Calculated properties

MgZn3Se4 (P-43m), interstitial Si, an ordered alloy by DD-RSH-CAM (remark: the guest may have taken a host atom's site) => nearest-neighbor Si-Se distance (charge state +4) 2.28 Å
antimonselite (diantimony triselenide), point defect Si_Se, at the 4c position, 3 × Sb at ⟨d⟩ = 2.87 Å by DD-RSH-CAM => nearest-neighbor Si-Se distance (charge state +4) 2.27 Å, magnitude of the Si displacement from its lattice site for defect charge +4 1.31 Å, nearest-neighbor Si-Se distance (charge state +2) 2.31 Å, magnitude of the Si displacement from its lattice site for defect charge +2 0.65 Å, nearest-neighbor Si-Se distance (charge state 0) 2.43 Å, magnitude of the Si displacement from its lattice site for defect charge 0 0.81 Å